Simulation summary

| Compound | Space group | Case | Method | Remark | Result |
|---|---|---|---|---|---|
| LuSi | Cmcm | interstitial Lu | DFT-r2SCAN | this method missed its lab check on diffusion in compounds; its lowest form is Lu on Si's site plus Si interstitial | saddle-point energy relative to the unreconstructed defect, along b 1.62 eV |
| amorphous In-Zn-O with In:Zn = 1:5 | - | O atom (of those within 4 Å) whose 1s level changes most at an O vacancy holding one H (charge -1; with two electrons trapped on metals) | r2SCAN ΔSCF | not checked against measurements; a learned potential made the glass; most sites may ionize in a larger cell; some sites include a lasting rearrangement of the glass; most sites are probably less stable than at charge +1 | intersite spread in the chemical shift of the O 1s photoelectron binding energy (1σ, 19 sites) 0.30 eV |
| polar orthorhombic (Pca21) HfO2 with Sr on 3.12% of the cation sites and Mo on 3.12% of the cation sites | - | stress-free, one quasi-random Hf30SrMoO64 cell | DFT (LDA) | not checked against measurements | unit-cell dimension a 5.193 angstrom; lattice parameter b 4.991 angstrom; lattice constant c 5.014 angstrom |
| H-H bond scission in adsorbed H$_2$ to give 2 H* on Ru(10-15) precovered by 14.8 H nm⁻² | - | cell cross-section 1.35 nm^2 | optB88-vdW//rev-vdW-DF2 | the same calculation in rev-vdW-DF2 missed its lab check on clean surfaces' barriers; the layer has a lower arrangement that the search missed | apparent activation energy relative to the gas-phase reactant -0.12 eV; change in apparent activation energy relative to the clean surface, both measured from the gas phase 0.30 eV |